Au2BaSi in No. 141 | LAK (remark: doubtful: it includes the strain energy of another functional's geometry) | ΔEf -0.52 eV/atom
Y2Au2Bi in P4/mbm | DFT-PBEsol | ΔEf -0.85 eV/atom